Calculated properties

According to r2SCAN, Fe2Ni9Pb (P4/mmm) has a theoretical density of 10.00 g/cm3, a mean nearest-neighbour (NN) spacing of 2.477 angstrom, a lattice parameter a of 3.610 angstrom, a lattice parameter c of 10.79 angstrom and a mean Pb-site bond distance (CN = 12) of 2.658 angstrom.
According to r2SCAN, Zr8In4GaSn3 (I4/mmm) has a theoretical density of 7.735 g/cm3, a mean nearest-neighbour (NN) spacing of 3.084 angstrom, a lattice parameter a of 6.318 angstrom, a lattice parameter c of 17.37 angstrom and a mean Sn-site bond distance (CN = 12) of 3.104 angstrom.
According to r2SCAN, V7Ag (I4/mmm) has a theoretical density of 7.024 g/cm3, a mean nearest-neighbour (NN) spacing of 2.556 angstrom, a lattice parameter a of 4.245 angstrom, a lattice parameter c of 12.19 angstrom and a mean Ag-site bond distance (CN = 8) of 2.670 angstrom.
According to r2SCAN, VFeCoGe (P4mm) has a theoretical density of 8.230 g/cm3, a mean nearest-neighbour (NN) spacing of 2.473 angstrom, a lattice parameter a of 2.961 angstrom, a lattice parameter c of 5.487 angstrom and a mean Fe-site bond distance (CN = 14) of 2.663 angstrom.
According to r2SCAN, Mo4GeC2P (P-6m2) has a theoretical density of 8.141 g/cm3, a mean nearest-neighbour (NN) spacing of 2.253 angstrom, a lattice parameter a of 3.184 angstrom, a lattice parameter c of 11.88 angstrom and a mean Ge-site bond distance (CN = 6) of 2.736 angstrom.
According to r2SCAN, Al5N3PSb (R3m) has a theoretical density of 3.605 g/cm3, a mean nearest-neighbour (NN) spacing of 2.067 angstrom, a lattice parameter a of 3.171 angstrom, a lattice parameter c of 52.31 angstrom and a mean Sb-site bond distance (CN = 4) of 3.057 angstrom.
According to PBEsol, Nb5Zn (P4/mmm) has a theoretical density of 8.590 g/cm3, a mean nearest-neighbour (NN) spacing of 2.716 angstrom, a lattice parameter a of 2.716 angstrom, a lattice parameter c of 13.89 angstrom and a mean Nb-site bond distance (CN = 12) of 2.933 angstrom.
At the r2SCAN level, Ta2Nb7 (C2/m) (at a pressure of 8 GPa) shows a theoretical density of 10.79 g/cm3, a mean nearest-neighbour (NN) spacing of 2.794 angstrom, a shortest bond length from Nb to its first coordination sphere of 2.780 angstrom, a distance from niobium to the furthest atom in its first coordination sphere of 3.311 angstrom and a volumetric strain of -4.026 %.
According to PBEsol, Co4Sn (R-3m) has a theoretical density of 9.131 g/cm3, a mean nearest-neighbour (NN) spacing of 2.460 angstrom, a lattice parameter a of 2.760 angstrom and a mean first-shell distance at the Co site of 2.576 angstrom.
According to r2SCAN+rVV10, Hf3S2Te4 (P3m1) has a theoretical density of 7.342 g/cm3, a mean nearest-neighbour (NN) spacing of 2.730 angstrom, a lattice parameter a of 3.849 angstrom, a lattice parameter c of 19.57 angstrom and a mean Hf-site bond distance (CN = 6) of 2.768 angstrom.
According to PBEsol, Cs2NaSbO4 (I-4) has a theoretical density of 4.600 g/cm3, a mean nearest-neighbour (NN) spacing of 2.243 angstrom, a lattice parameter a of 6.446 angstrom, a lattice parameter c of 8.247 angstrom and a mean Cs-site bond distance (CN = 4) of 3.067 angstrom.
At the r2SCAN level, Rh4Cu2In2BC (I4/mmm) shows a theoretical density of 9.811 g/cm3, a mean nearest-neighbour (NN) spacing of 2.179 angstrom, a lattice parameter a of 5.775 angstrom, a lattice parameter c of 8.030 angstrom and a mean Cu-site bond distance (CN = 2) of 2.008 angstrom.
According to PBEsol, PbSn4Te5 (I4/m) has a theoretical density of 6.945 g/cm3, a mean nearest-neighbour (NN) spacing of 3.137 angstrom, a lattice parameter a of 9.994 angstrom, a lattice parameter c of 6.320 angstrom and a mean Te-site bond distance (CN = 6) of 3.161 angstrom.
At the rev-vdW-DF2 level, Ga5H9 (I4mm) shows a theoretical density of 2.584 g/cm3, a mean nearest-neighbour (NN) spacing of 1.608 angstrom and a mean first-shell distance at the Ga site of 1.540 angstrom.
According to r2SCAN, KInS2 (C2) has a theoretical density of 2.590 g/cm3, a mean nearest-neighbour (NN) spacing of 2.636 angstrom, a lattice parameter a of 12.28 angstrom, a cell parameter along the b axis of 7.307 angstrom, a lattice parameter c of 6.589 angstrom and a lattice parameter β (conventional cell) of 108.9 degrees.
At the PBEsol level, Cu2ZnGeS4 (CZGS) (Aem2) shows a theoretical density of 4.480 g/cm3, a mean nearest-neighbour (NN) spacing of 2.261 angstrom, a lattice parameter a of 7.456 angstrom, a cell parameter along the b axis of 7.463 angstrom and a lattice parameter c of 10.48 angstrom. Measurements on Cu2ZnGeS4 (orthorhombic, Pmn21) find a density of 4.37 g/cm³.